{"compound": "clean TiN(100) surface", "system": "surface N atom (bonded to 5 Ti, and to Zn of the adsorbate; level with the adsorbate-free surface's top heavy atom) beside intact adsorbed ZnMe2, coverage 0.86 × 10¹⁴ cm⁻²", "method": "PBEsol ΔSCF on r2SCAN+rVV10 geometries", "remark": "its lab check passed, but had no case like this", "core-level N 1s binding energy (from the Fermi level, calibrated to one measured line) [eV]": 397.30, "core-level N 1s binding-energy shift (relative to the substrate's own line) [eV]": -0.14}
{"compound": "AlN (aluminum nitride)", "system": "defect pair of Ge substituting for Al and Ge substituting for Al, global-minimum configuration found for each charge state", "method": "DD-r2SCAN", "remark": "the pair may not be bound; not checked against measurements", "relaxation volume (charge +2, Fermi level at the valence band top) [Å³]": 1.4, "relaxation volume (charge +2, Fermi level at the conduction band bottom) [Å³]": 15.5, "slope of the formation energy with tensile biaxial strain in the (001) plane (charge +2, Fermi level at the valence band top) [meV/%]": 197, "slope of the formation energy with tensile strain under uniaxial stress along [100] (charge +2, Fermi level at the valence band top) [meV/%]": 70}
{"compound": "monoclinic gallium(III) oxide", "system": "defect pair of Li substituting for Ga and Li substituting for Ga, charge -1, spin 1/2, on the Ga site with 4 O at a mean 1.84 Å and the Ga site with 4 O at a mean 1.84 Å, about C2 symmetry, nucleus: Ga with 6 O at 1.92 to 2.11 Å, 4.46 Å from the atom with the most spin, mean of 2 alike", "method": "PBEsol on HSE06 geometries", "remark": "the isotropic part lacks core polarization", "isotropic ⁶⁹Ga hyperfine coupling a [MHz]": -1.92, "axial ⁶⁹Ga hyperfine coupling b (A∥ = a + 2b) [MHz]": 0.15}
{"compound": "4H-SiC (P63mc) with a substitutional Pb concentration of 1.3×10²¹/cm³ (2.78% of Si lattice sites)", "system": "neutral dopant in a periodic supercell, hexagonal site with 4 C neighbors, undoped r2SCAN lattice parameters, 3m site symmetry, without SOC", "method": "TASK on r2SCAN geometries", "remark": "not checked against measurements; another form is close in energy, and other methods may prefer it", "shift on doping of the lowest level into which the valence band edge splits [eV]": -0.403, "spectral weight of the lowest level into which the valence band edge splits [%]": 18, "shift on doping of the second-lowest level into which the valence band edge splits [eV]": 0.092, "spectral weight of the second-lowest level into which the valence band edge splits [%]": 78}
{"compound": "Cl loss from WO2Cl* to give WO2* and Cl* on the Si-terminated (112) facet of tetragonal-phase WSi2 already carrying 12.9 O adatoms per nm²", "system": "surface cell area 1.24 nm²", "method": "harmonic transition-state theory on RPBE//rev-vdW-DF2", "remark": "the surface itself rearranges; the layer rearranges into a higher form than its reference, and a lower one may exist; the saddle has no imaginary mode on a rigid slab; may include a further rebuilding of the surface", "log10 of the forward rate constant in s⁻¹ (200 °C)": 9.1, "log10 of the forward rate constant in s⁻¹ (300 °C)": 9.7, "log10 of the forward rate constant in s⁻¹ (400 °C)": 10.0, "log10 of the backward rate constant in s⁻¹ (300 °C, per site at unit coverages)": 9.7}
{"compound": "H-covered Rh(100) at a coverage of 13.9 H atoms/nm², starting from the clean surface", "system": "1.15 nm² surface cell", "method": "r2SCAN+rVV10", "remark": "its electronic state is in doubt; r2SCAN+rVV10's magnetism here may be an artefact", "mean Bader charge (added H bonded to 2 Rh) [e]": -0.14, "mean H-Rh bond length (added H bonded to 2 Rh) [Å]": 1.747}
{"compound": "amorphous HfO2 on amorphous InGaZnO4", "system": "O atom (bonded to 1 H at 0.99 Å, 1 Zn at 1.99 Å and 1 In at 2.02 Å; bonded to the added H; 2.1 Å into the amorphous InGaZnO4 from the interface) at Si on Ga's site with added H (charge +2; 2.6 Å into the amorphous InGaZnO4 from the interface) in a stack", "method": "r2SCAN ΔSCF on HSE06 geometries", "remark": "atoms' shifts narrowly missed their lab check; one small model of the interface; includes a wider rearrangement of the stack", "core-level O 1s binding-energy shift (relative to the same atom without the defect) [eV]": 1.64}
{"compound": "reaction Co(iPr-amd)2(g) + 2 SiH3CH3(g) → CoSi2(s) + 2 CH3CH(CH3)NCCH2(g) + 2 CH3CN(g) + 2 C2H4(g) + 7 H2(g)", "system": "iPr-amd: N,N'-diisopropylacetamidinate", "method": "RPBE//rev-vdW-DF2", "remark": "this method missed its lab check, putting depositions too far uphill", "electronic reaction energy [eV]": 5.05, "reaction free energy with each gas at 1 bar (200 °C) [eV]": -3.10, "reaction free energy with each gas at 1 bar (300 °C) [eV]": -4.51, "reaction free energy with each gas at 1 bar (400 °C) [eV]": -5.93}
{"compound": "reaction chd* → cyclo[CH2CHCHCHCHCH]* + H* on Ir(111) precovered with 1.9 (EtCp) per nm²", "system": "1.61 nm² cell, chd: 1,3-cyclohexadiene", "method": "harmonic transition-state theory on optB88-vdW//rev-vdW-DF2", "remark": "the same calculation in rev-vdW-DF2 missed its lab check on clean surfaces' barriers; may be too fast, as any rise to the separated fragments isn't counted", "log10 of the forward rate constant in s⁻¹ (200 °C)": 7.7, "log10 of the forward rate constant in s⁻¹ (300 °C)": 8.7, "log10 of the forward rate constant in s⁻¹ (400 °C)": 9.3}
{"compound": "hydroxylated w-ZnO(0001) with a bridging OH coverage of 5.6 nm⁻²", "system": "Ga atom (in CH4GaO; bonded to O and C, and to 2 O of the surface) of the adsorbed product of the step O-GaMe2* + H2O → O-GaMe(OH)* + CH4 (earlier: GaMe3 binds at O-H and loses Me as CH4), coverage 0.92 × 10¹⁴ cm⁻²", "method": "PBEsol ΔSCF on r2SCAN+rVV10 geometries", "remark": "its lab check passed, but had no case like this; the slab has an unscreened polarization field; the slab's own field lowers the top's lines by roughly 0.2 eV against the substrate's; its calibration, in a metal, may not carry over; the product may have lower forms", "core-level Ga 2p3/2 binding energy (from the vacuum level of the adsorbate-free surface, calibrated to one measured line) [eV]": 1120.17}
{"compound": "amorphous mixed oxide of indium, gallium and zinc in the atomic proportions 1:2:1", "system": "O atom (bonded to 2 In and 1 Ga; 2.97 Å from the defect) at interstitial H (charge -1; as a hydroxyl; nearest metals Ga at 2.4 Å, Ga at 2.5 Å, In at 3.1 Å, Ga at 3.3 Å and Ga at 3.3 Å)", "method": "r²SCAN", "remark": "not checked against measurements; a learned potential made the glass; metals trap two of the electrons, and in HSE06 such forms are almost never as stable as charge +1; includes a lasting rearrangement of the glass; without the cell's charged background, about 0.2 eV higher per unit of positive charge; with the core hole its sign may differ", "initial-state O 1s binding-energy shift (relative to its element's mean in the defect-free film) [eV]": 0.00, "initial-state O 1s binding-energy shift (relative to the same atom without the defect) [eV]": 0.17}
{"compound": "amorphous In-Ga-Zn oxide (In:Ga:Zn = 5:1:3)", "system": "O atom (bonded to 2 In and 2 Zn; 3.34 Å from the defect) at an O vacancy holding two H (charge 0; as two H on metals; the missing O was bonded to 2 In and 2 Zn; nearest metals In at 2.1 Å, Zn at 2.3 Å, In at 2.4 Å, Zn at 2.6 Å and Zn at 3.7 Å)", "method": "r²SCAN", "remark": "not checked against measurements; a learned potential made the glass; with the core hole its sign may differ", "initial-state O 1s binding-energy shift (relative to its element's mean in the defect-free film) [eV]": 0.48, "initial-state O 1s binding-energy shift (relative to the same atom without the defect) [eV]": 0.06}